First-principles data

CoNi2Si6 (I4/mmm), +2% uniaxial strain along [100] | revPBE | calculated band gap 0.00 eV
Ga$_4$SbAs$_3$ (No. 215), in the unit cell of In$_4$SbAs$_3$ | r2SCAN meta-GGA | calculated band gap 0.00 eV; vs lab value: GaAs0.75Sb0.25 (alloy, F-43m): band gap 1.08 eV (film, 300 K, photoemission)
high quartz (silica) | WC | calculated band gap 5.87 eV; vs lab value: SiO2 (amorphous): band gap 9.1 eV
MgCdO$_2$ (No. 129) | GW (G0W0 from PBEsol) | calculated band gap 1.60 eV
germanium monosulfide, 2D sheet, isotropic in-plane strain of +1.5% | HSE06@PBE (remark: doubtful: the step to a band edge, which was taken from another method's bands, may not hold here) | calculated band gap 2.63 eV
GaAlN$_2$ (No. 8) | HSE06 hybrid DFT | calculated band gap 4.41 eV
Li2SnWO6 (R3) | DFT (PBE) | calculated band gap 2.66 eV
calcium hexafluoroplatinate (No. 148) | HSEsol | calculated band gap 4.70 eV